First-principles data

Q: What does PBE0@PBE give for BaPbSr2Hf4O12 [I4/mmm] (at 10 GPa)?
A: The calculated direct gap Eg,dir is 6.085 eV.

Task: estimate the GGA-PBE result for Hg2PbP2 [P-4m2] (at 6 GPa).
Answer: V/N 22.1 Å3/atom

Q: What does rSCAN give for O4SiTe [Cmmm] (remark: doubtful: it includes the strain energy of another functional's geometry)?
A: The E_f is -1.62 eV/atom.

Task: estimate the PW91 result for Pt3Pd2Ni2 intermetallic [R3m].
Answer: magnetic moment 0.37 Bohr magnetons per atom

Task: estimate the SCAN result for Ge7Si [P3m1] (remark: doubtful: it includes the strain energy of another functional's geometry).
Answer: E_f 0.02 eV/atom

Task: estimate the GGA-PBE result for scandium aluminum nitride (ScAlN2) [P3m1] (at 20 GPa).
Answer: electron band mass 0.51 m_0

Task: estimate the GGA-PBEsol result for lithium aluminum sulfide (LiAlS2) [P3m1] (+3% biaxial strain in the (0001) plane, other dimensions held).
Answer: strain-induced change in total energy 12.40 meV/atom and average of the two in-plane principal stresses (tension taken as positive) 3.363 GPa

Task: estimate the GGA-PBE result for HfNbN2 [I41/amd] (on the lattice of TiNbN2).
Answer: calculated band gap 0.00 eV

Q: What does r²SCAN give for fluorite O2Pr (at 4 GPa)?
A: The magnetic moment is 0.33 Bohr magnetons per atom.

Task: estimate the TPSS result for a 2D slab of CPH6F.
Answer: electron band mass 0.92 m_0

Q: What does SevenNet-l3i5 (machine-learned potential) give for calcium zirconium tin oxide (Ca2ZrSnO6) [I4/m]?
A: The lowest zone-center optical phonon frequency (negative if imaginary) is -169.9 1/cm.

Task: estimate the WC result for Ni2CoSn [F-43m] (remark: not the ground state).
Answer: electronic density of states near the Fermi level (within about 0.2 eV) 1.370 states/eV per atom, average Fermi velocity 2.058 10⁵ m/s, spin polarisation of the electronic states near the Fermi level -51.20 % and highest spin moment of any atom 0.743 Bohr magnetons

Q: What does r²SCAN give for Pb2Si4C3Ge3 [P3m1]?
A: The V/N is 18.6 Å3/atom.

Q: What does SCAN give for cubic perovskite AlLaO3 (-3% biaxial strain in the (110) plane)?
A: The strain-induced change in total energy is 32.01 meV/atom and the average of the two in-plane principal stresses (tension taken as positive) is -16.29 GPa.

Q: What does GGA-PBEsol give for sodium beryllium sulfide (Na2Be3S4) [P-6m2]?
A: The a is 6.957 Å, the c-axis lattice parameter is 4.272 Å, the density is 1.866 g/cm³, the average nearest-neighbor distance is 2.209 Å, the shortest S–neighbor distance in the first coordination shell is 2.002 Å and the maximum distance from S to its first-shell neighbors is 2.031 Å.

Task: estimate the DFT-LDA result for SnGeTe4 [P-3m1] (remark: doubtful).
Answer: electronic density of states near the Fermi level (within about 0.2 eV) 0.728 states/eV per atom